First-principles data

AlAs (space group Pbam) by r²SCAN => shear modulus 38 GPa, Young's modulus 98 GPa [experiment: AlAs (F-43m): shear modulus 44 GPa, Young's modulus 116 GPa]